DFT results

Calculations on one Sb adatom at the triangular-microfaceted B step of the Cu(111) surface with RPBE yield an adatom energy at the step bottom relative to the terrace of -0.578 eV.